{"formula": "CrAlP", "sg": "I4mm", "xc": "r2SCAN meta-GGA", "formation energy [eV/atom]": -0.31}
{"formula": "Mg6Pd5Zn", "sg": "Immm", "xc": "r2SCAN meta-GGA", "real part of the relative permittivity at 633 nm": -11, "ε2 at 633 nm": 6.2}
{"formula": "PtAu5", "sg": "Cmmm", "xc": "r2SCAN meta-GGA", "remark": "metallic, and in good metals electrons carry most of the heat", "Pugh ratio (K/G)": 6.63, "P-wave velocity VP [km s⁻¹]": 3.27, "transverse sound velocity [km s⁻¹]": 1.16, "mean sound velocity vm [km s⁻¹]": 1.32, "θ_Debye [K]": 152, "minimum lattice thermal conductivity κ_min [W/(m·K)]": 0.47}
{"formula": "Co3Ni", "sg": "P4/mmm", "xc": "r2SCAN meta-GGA", "ρλ product along the least favorable axis [×10⁻¹⁶ Ω m²]": 7.50, "degree of transport spin polarisation [%]": 52}
{"formula": "KCu4S3", "sg": "P4/mmm", "xc": "r2SCAN meta-GGA", "unscreened Drude ħω_p [eV]": 2.19, "unscreened plasma energy (minimum over polarisation directions) [eV]": 1.14, "first (lowest) plasmon energy [eV]": 1.02, "width of the transparent window on the high-energy side of the plasmon [eV]": 0.24, "solar-weighted absorptance of an optically thick sample [%]": 76, "light transmittance τv of a 10 nm layer [%]": 75}
{"formula": "FrPH4", "sg": "Cmcm", "xc": "r2SCAN shifted to the HSE06 gap", "refractive index extrapolated to infinite wavelength": 1.69, "high-frequency dielectric constant": 2.86, "RI at 589 nm": 1.75, "optical anisotropy Δn in the long-wavelength limit": 0.077, "birefringence at 589 nm": 0.121, "Abbe number Vd": 14}
{"formula": "TiTaWRh", "sg": "F-43m", "xc": "r2SCAN meta-GGA", "theoretical band gap including spin-orbit coupling [eV]": 0.00}
{"formula": "Mg2Ir2Zn3", "sg": "C2/m", "xc": "r2SCAN meta-GGA", "Fermi-level density of states g(EF) in the presence of SOC [per eV per atom]": 0.27, "binding energy per atom relative to free atoms (SOC included) [eV/atom]": 3.21}